Compound  Symmetry  System  Functional  Remark  Result
SnHf3O8  P-1  -  r2SCAN  -  G-modulus 84 GPa; Young's modulus E 221 GPa
CuSb  P6_3/mmc  -  r2SCAN  -  mean energy for a set of vacant lattice sites 0.55 eV
AuCu II  -  (011)-oriented surface  RPBE  -  surface energy σ 0.9 J/m^2
MnVP2  Pmc2_1  without spin polarization  r2SCAN  -  E_f -0.6 eV atom⁻¹
NaLiS  P4/nmm  -  r2SCAN  -  volume 17 Å3/atom
ZnNiSc  Cmcm  (011)-oriented surface, without spin polarization  r2SCAN+rVV10  -  workfunction 3.7 eV
Al3LaGe3  R-3  -  r2SCAN  -  volume 24 Å3/atom
KNaPrNbO5  P4/nmm  -  HSE06  4f levels left out  calculated smallest valence-to-conduction band separation at the same k-point 4.81 eV; calculated fundamental gap including spin–orbit effects 4.81 eV